Computed values

GdZnSn2 in P4/nmm, (101) surface, 11.9 Å film; HSE06; E_vac − E_F: 4.4 eV